Simulation summary

With RPBE on rescaled r2SCAN geometries, we obtain for Br at a vacancy trap on the N sublattice of HfN in #225 (remark: not checked against measurements; the small cell strains the interstitial, raising its energy) a common logarithm of the vacancy content per matrix atom that puts half of the Br in Br–vacancy complexes at 100 °C of -70.3, a common logarithm of the vacancy content per matrix atom that puts half of the Br in Br–vacancy complexes at 400 °C of -38.7 and a common logarithm of the vacancy content per matrix atom that puts half of the Br in Br–vacancy complexes at 800 °C of -24.1.
Calculations on Br trapped at a vacancy of Si in TiSi2 in Cmcm (the lowest of the inequivalent Si sites) with r2SCAN+rVV10 on rescaled r2SCAN geometries (remark: not checked against measurements; the lowest interstitial has a host atom off its site, which may take a high barrier to reach; includes the vacancy's move to another kind of site) yield a common logarithm of the vacancy content per matrix atom that puts half of the Br in Br–vacancy complexes at 100 °C of -68.9, a common logarithm of the vacancy content per matrix atom that puts half of the Br in Br–vacancy complexes at 400 °C of -38.2 and a common logarithm of the vacancy content per matrix atom that puts half of the Br in Br–vacancy complexes at 800 °C of -24.0.